Simulation summary

- TaVW$_2$S$_8$ in Pmm2, fixed TaNbW$_2$S$_8$ cell: DFT (LDA) net magnetization 0.02 μB per atom